Calculated properties

* HfTa2NbSi4 (hafnium tantalum niobium silicide) (Pmm2): PET-MAD-S 1.6 (machine-learned potential) (remark: without LO-TO splitting) highest optical phonon frequency at Γ 404 1/cm
* HfIN, two-dimensional (2D) nanosheet: PET-OMat-S+D3(BJ) (machine-learned potential) (remark: without LO-TO splitting) highest optical phonon frequency at Γ 643 1/cm
* GaScO3 (R32): GGA-PBEsol (remark: without LO-TO splitting) highest optical phonon frequency at Γ 645 1/cm
* CdMn3Te4 (P-3m1), at 6 GPa: optB86b-vdW atomic volume 21.8 Å³/atom
* VIrSi2 (vanadium iridium silicide) (Pmc2_1): DFT-LDA atomic volume 13.0 Å³/atom
* Mn3Co3Ga2 (R-3m), -1.2% biaxial strain in the (0001) plane: MACE-MPA-0 (machine-learned potential) atomic volume 12.2 Å³/atom
* intermetallic TaMnCoAl (F-43m), uniaxial [110] strain of -0.75%: GGA-PBE mass per unit volume 10.19 g/cm3, average nearest-neighbor distance 2.564 angstrom, shortest center-to-vertex distance in the Co coordination polyhedron 2.564 angstrom, longest Co bond length in the first coordination shell 2.582 angstrom, strain averaged over the two transverse directions 0.195 %
* SbSe3Sr (R-3): PET-OMAD-S+D3(BJ) (machine-learned potential) (remark: without LO-TO splitting) highest optical phonon frequency at Γ 249 1/cm